DFT results

formula	system	theory	remark	²⁹Si isotropic hyperfine coupling constant [MHz]	anisotropic part b of the silicon-29 hyperfine interaction (where A∥ = a + 2b) [MHz]
diamond cubic elemental silicon	pair made of the carbon interstitial and the carbon interstitial (C_i–C_i), charge -1, spin 1/2, about Cs symmetry, nucleus: Si with 4 Si at 2.32 to 2.36 Å, 3.43 Å from the atom with the most spin, mean of 2 alike	DD-PBE0 on HSE06 geometries	the isotropic part lacks core polarization	-34.4	-4.65
4H-carborundum	aluminum-on-silicon substitution (Al_Si), 4H polytype, charge 0, spin 1/2, on the hexagonal site of Si, about C1 symmetry, nucleus: Si with 4 C at 1.86 to 1.90 Å, 4.83 Å from the atom with the most spin	DFT-HSE06	the cell is far too small for this state; sensitive to the k-mesh; the isotropic part lacks core polarization	12.4	-1.84